Calculations on the band of the Si-O stretch of OH bonded to Hf and Si (mixed with the torsion of OH bonded to Si; 2 modes per cell) at the reacting site before the step Hf-O-H* + Hf(NMe2)4 → Hf-O-Hf(NMe2)3* + HNMe2 (earlier: HfCl4 binds at O-H and loses Cl as HCl, then H2O replaces the grafted group's Cl with OH, releasing HCl (three times)) on α-cristobalite SiO2(101) surface with 4.9 single silanol groups per nm² (1.6 nm² surface cell) with GGA-PBEsol (remark: not checked against measurements) yield an infrared intensity per cell for polarization perpendicular to the surface of 43 km/mol.